Simulation summary

r²SCAN+U gives monoclinic WMn2O5 (C2/m) a cell volume per atom of 13 Å^3/atom.
r²SCAN+rVV10 gives tetragonal Mn2Cr2Mo (I4/mmm) a cell volume per atom of 14 Å^3/atom.
r2SCAN meta-GGA gives rhombohedral Bi2CaTeSe3 (R-3m) a cell volume per atom of 31 Å^3/atom.
r²SCAN+rVV10 predicts that triclinic SbB2CO6 (P1) has a cell volume per atom of 13 Å^3/atom.
r²SCAN+U gives orthorhombic VTiZrO6 (Pca2_1) a cell volume per atom of 10 Å^3/atom.
r²SCAN+U gives triclinic Ti12Cs23O35 (P1) a cell volume per atom of 23 Å^3/atom.
r2SCAN meta-GGA predicts that tetragonal Al3FeMnSi (P4_2/mnm) (nonmagnetic calculation) has a cell volume per atom of 12 Å^3/atom.
r2SCAN meta-GGA predicts that LiCr4AlC2 (Pmma) has a cell volume per atom of 12 Å^3/atom.